r2SCAN, against HSE06's band edges gives a Ga interstitial defect (Ga_i) in Bi14Mo5O36 (space group C2) a distance of the deepest charge transition level from the closer band edge of 1.14 eV.

r2SCAN predicts that Co13Pt2 (space group P-1) has a modulus of rigidity of 84 GPa and an E-modulus of 223 GPa.

r2SCAN+rVV10 predicts that RbSb (space group P2_1/c) has a magnetic moment per atom of 0.00 μ_B/atom.

r2SCAN gives a neutral O vacancy (VO) in Ba3LaMn2O8 (space group Amm2) a total magnetic moment difference (cell with one vacancy minus perfect cell) of 2 Bohr magnetons.